Simulation summary

With DFT-r2SCAN, we obtain for an O atom (bonded to 3 Ga; 3.38 Å from the defect) at an O vacancy (charge +2; the missing O was bonded to 3 Ga; nearest metals Ga at 1.8 Å, Ga at 2.1 Å, Ga at 2.8 Å, In at 3.1 Å and Ga at 3.5 Å) in indium gallium oxide (amorphous, 1 In per 2 Ga) (remark: not checked against measurements; a learned potential made the glass; without the cell's charged background, about 0.2 eV higher per unit of positive charge; with the core hole its sign may differ) a ΔEB(O 1s, initial state) with respect to the pristine-film O average of 0.48 eV and an O 1s binding energy shift in the initial-state approximation, relative to the same atom without the defect of 0.26 eV.

With r²SCAN on HSE06 geometries, we obtain for Nb on C's site in C in Fd-3m (charge 0, spin 1/2, about D2d symmetry, nucleus: C with 3 C at 1.49 to 1.50 Å and 1 Nb at 1.89 Å, 1.89 Å from the atom with the most spin, mean of 4 alike) (remark: in a test radical the isotropic part was over 25% off the all-electron value) a carbon-13 contact hyperfine coupling of -10.7 MHz and an axial component b of the carbon-13 hyperfine tensor (A∥ = a + 2b) of -0.73 MHz.

Calculations on an Ar interstitial in Ta2N in P-31m, trigonal (lowest-energy site, Ar coordinated by 6 Ta and 6 N, host Ta pushed off lattice sites) with DFT-r2SCAN (remark: rough, from a coarse k-mesh) yield an Ω_rel of 17.6 Å^3.

With rev-vdW-DF2, we obtain for the elementary step cyclo[C(CH3)(O)CHCHCHCH]* + O* -> cyclo[C(CH3)(O)CHCCHCH]* + OH* on the Rh(100) surface (remark: this method missed its lab check) an activation barrier with respect to the separately adsorbed reactants of 1.43 eV.

With DFT-r2SCAN, we obtain for vacancy-assisted Fe migration in TiRu in Pm-3m, cubic (replacing titanium, with a titanium-site vacancy as its partner) (remark: not checked against measurements) a solute–vacancy binding energy (positive = attractive) of -0.14 eV.

Calculations on the ligand transfer F* + SnCl4 → Cl* + SnFCl3, which hands Cl to the added Zr atom (originally bonded to 6 F) on β-ZrF4(100) decorated with a single ZrF4 unit (cell area 1.54 nm²) with ωB97M-V//r²SCAN+rVV10 (remark: r2SCAN+rVV10 missed its lab check on barriers; a higher saddle may lie on the way; the saddle may be that of another motion) yield an activation barrier relative to the adsorbed state of 0.31 eV, an ETS − E_separated reactants of -0.52 eV, a reverse barrier from the adsorbed products of 0.04 eV and an overall activation energy with desorption included, taken as the largest climb from any state to a later one of 1.48 eV.

With r²SCAN ΔSCF on r²SCAN+rVV10 geometries, we obtain for a surface Hf atom (bonded to 4 O and 2 F, and to F of the adsorbate; 1.0 Å below the adsorbate-free surface's top heavy atom) beside reacted ClF3 (split into ClF2 (on O) and F (on Hf)) on fluorinated (001)-oriented m-HfO2 slab with 7.6 bridge-bonded F atoms per nm² (surface coverage 0.95 nm⁻²) (remark: its lab check passed, but had no case like this; one of several forms of this termination; the surface is metastable, as it has a lower form; other products may be lower; less sure for a transition metal in a compound) a XPS chemical shift of Hf 4f7/2 from the substrate component of 0.39 eV, an initial-state term of ΔEB(Hf 4f7/2) relative to the substrate line of 0.04 eV and a screening component of the substrate-referenced hafnium 4f7/2 binding-energy shift of 0.35 eV.

With DD-PBE0 on HSE06 geometries, we obtain for a defect pair of a B-on-C substitution and an Al-on-Si substitution in beta-SiC (3C phase, net charge -1, total spin 1/2, approximate point group C3v) a total aluminum spin population of 0.14 electrons, a total boron spin population of 0.46 electrons, a total carbon spin population of 0.31 electrons and a total silicon spin population of 0.09 electrons.

Calculations on a Zn atom (bonded to 4 O; 3.13 Å from the defect) at an O vacancy holding two H (charge 0; as two H on metals; the missing O was bonded to 3 In and 1 Zn; nearest metals In at 2.0 Å, In at 2.1 Å, Zn at 2.5 Å, In at 2.6 Å and Zn at 3.2 Å) in non-crystalline In–Ga–Zn oxide with [In]:[Ga]:[Zn] = 2:1:3 with HSE06 on r²SCAN geometries (remark: such values missed their lab check; a learned potential made the glass) yield a C_Q(⁶⁷Zn) of -14.1 MHz.

Calculations on O diffusion along the coincidence interface of Ir(111) with TiN(001) (16:11 lattice match, 4.3° rotation, strains of 3.6% and 0.3% in TiN) with DFT-r2SCAN (remark: this method missed its lab check; an idealized interface) yield an O interstitial migration barrier along [-101] of 1.58 eV and an O interstitial migration barrier along [1-21] of 1.58 eV.

Calculations on the band of the C-C stretch of CH3 bonded to C (mixed with the wag of CH2 bonded to C and Ru; rock of CH2 bonded to C and Ru; the higher in wavenumber of 2 such; one mode per cell) at the reacting site after the step Ru(dmbd)(CO)3 → Ru(dmbd)(CO)2* + CO* (dmbd = 2,3-dimethylbutadiene) on bare W(110) (1.1 nm² cell) with r²SCAN+rVV10 (remark: the product may have lower forms) yield an average bond length for the stretching mode of 1.498 Å, a k∥ (Cartesian, interatomic, along the bond) of 20.3 eV/Å² and a portion of the band attributable to the stated motion of 30 %.

Calculations on an N atom (bonded to 3 H, and to Ti of the surface) of intact adsorbed NH3 on clean anatase TiO2(101) (surface coverage 0.86 nm⁻²) with HSE06 ΔSCF on r²SCAN+rVV10 geometries yield a N 1s core ionization energy (relative to the vacuum level of the surface with no adsorbate, calibrated using one experimental peak) of 405.96 eV.

With r²SCAN + harmonic transition-state theory, we obtain for a Si dangling bond (three Si back-bonds) near the interface of SiO2 on Si0.75Ge0.25(001) coherently strained to Si (0.8 Å into the Si0.75Ge0.25 from interface 2, total charge +1, reaction: Si-H → H in one of that atom's back bonds) (remark: one path at one site in one model; the products have a lower arrangement; only H's modes are counted; no tunnelling; the same calculation in HSE06 missed its lab check) a reverse H/D kinetic isotope effect at 125 °C of 1.4 and a reverse H/D kinetic isotope effect at 400 °C of 1.4.

With DFT-HSE06, we obtain for O adsorbed on free-standing single-layer SnO (remark: the adatom has sunk in, nearly as a split interstitial; one charge is never the lowest in HSE06 (negative U); such values missed their lab check) a trap level Et − Ev (-1/0) of 2.86 eV, a trap depth Ec − Et (-1/0) of 1.13 eV and an ε(0/-1) − E_vac of -3.24 eV.

With r²SCAN+rVV10, we obtain for one Ne atom in ZrSiO4 in the amorphous state (at one cell's bottleneck, in a ring of 5 Zr and 5 O atoms, centred 1.6 Å from the nearest atom of the undisturbed glass, closest contact Ne to O 2.31 Å) (remark: not checked against measurements; a learned potential made the glass; bonds of the glass change) an Ea for permeation (highest transition state on the easiest route through the glass vs. the free gas) of 0.72 eV, a percolation barrier for diffusion through the glass, measured from the deepest site of 0.89 eV and a ZPE correction to the activation energy of permeation of 0.03 eV.

Calculations on the reaction AlCl* + 2 F* → Al vacancy + AlF2Cl(g) at a top Al atom (originally bonded to 3 F and 3 O) on fluorinated α-Al2O3(0001) with 10.2 F/nm² (on a reconstructed surface, cell area 1.37 nm²) with r²SCAN+rVV10 (remark: not checked against measurements; the surface has many rebuilt forms, and lower ones may exist) yield a ΔE_des of the etch product of 4.99 eV.

Calculations on an H atom (neighbours In at 1.80 Å (which has 4 O), In at 2.02 Å (4 O); nearest O at 2.69 and 2.76 Å) at an O vacancy holding two H (charge 0; as two H on metals; the missing O was bonded to 3 In and 1 Ga; nearest metals In at 1.9 Å, In at 2.1 Å, Ga at 2.4 Å, In at 2.5 Å and In at 3.9 Å) in indium gallium oxide (amorphous, 1 In per 1 Ga) with DFT-r2SCAN (remark: such values missed their lab check, which had only other elements; a learned potential made the glass) yield a ²H quadrupolar coupling constant (C_Q) of 0.064 MHz and an EFG asymmetry parameter η of 0.24.

Calculations on an Os-on-Ge substitution in rutile GeO2 (charge +1, spin 3/2, about D2h symmetry, nucleus: O with 2 Ge at 1.89 Å and 1 Os at 1.94 Å, 1.94 Å from the atom with the most spin, mean of 2 alike) with r²SCAN on HSE06 geometries (remark: the ground state is unsure) yield an e²qQ/h for ¹⁷O of 6.95 MHz and a local spin population from Voronoi analysis of 0.111 electrons.

With DFT-HSE06, we obtain for a defect pair of a Zr-on-Al substitution and a Ga-on-Al substitution in wurtzite AlN (charge 0, spin 1/2, about Cs symmetry, nucleus: Zr with 5 N at 2.06 to 2.72 Å, part of the defect and with the most spin) (remark: hardly checked against measurements for such a metal; much of the isotropic part may be the PAW potential's error; the isotropic part is numerically unsure by about 3 MHz; the orbital term is left out, and may be large; the isotropic part lacks core polarization) an A(⁹¹Zr) principal value (smallest in magnitude) of 60.8 MHz, a ⁹¹Zr principal hyperfine coupling constant of intermediate magnitude of 76.0 MHz and an A(⁹¹Zr) principal value (largest in magnitude) of 123 MHz.

Calculations on the CH3OH* → CH3O* + H* step on the (10-15) facet of Ru precovered with 1.2 DMPD per nm² (1.69 nm² cell, dmpd: 2,4-dimethylpentadienyl) with optB88-vdW//rev-vdW-DF2 (remark: the same calculation in rev-vdW-DF2 missed its lab check on clean surfaces' barriers; any barrier to entering the layer is left out) yield an apparent activation energy relative to the gas-phase reactant of -0.51 eV.

With HSE06 on r²SCAN geometries, we obtain for an O atom (of a hydroxyl; neighbours Ga at 1.88 Å (which has 4 O), Zn at 2.00 Å (3 O); H at 0.983 Å; 0.98 Å from the defect) at two interstitial H from a split H2 (charge 0; as one H on metal and a hydroxyl; the metals nearest to either H are Zn at 1.7 Å, Zn at 1.7 Å, Zn at 2.3 Å, Ga at 2.4 Å and Ga at 2.6 Å) in amorphous InGaZnO4 of low density (5.53 g/cm³) (remark: such values missed their lab check; a learned potential made the glass; the sign means little, as η is near 1) an oxygen-17 quadrupolar coupling C_Q of -4.53 MHz and an EFG asymmetry parameter η of 0.94.

Calculations on Cl diffusion along the Σ27 (115)[1-10] symmetric tilt grain boundary in fcc Cu with DFT-r2SCAN (remark: this method missed its lab check) yield an energy of substitutional Cl relative to the lowest-energy Cl configuration there of 0.00 eV, an energy difference between the substitutional Cl–vacancy pair on Cu sites and the most stable state of Cl there of 0.24 eV and a relative energy of the Cl interstitial or interstitialcy, referenced to the most stable Cl state there of 0.58 eV.

Calculations on ZrO2 + 6.25 at.% Sc + 6.25 at.% V (cation basis), orthorhombic Pbca, antipolar (fully relaxed, single Zr28Sc2V2O64 SQS) with r²SCAN+rVV10 yield a unit-cell volume per cation site of 33.10 Å^3.

With CCSD(T)//ωB97X-D3(BJ), we obtain for the gas-phase proton-transfer reaction Nb(CH3)3Cl2 + HCOOH → Nb(HCOO)(CH3)2Cl2 + CH4 (remark: the same calculation in ωB97M-V missed its lab check on transition metals' reaction enthalpies) a molar reaction enthalpy ΔrH at T = 298 K of -144.4 kJ/mol.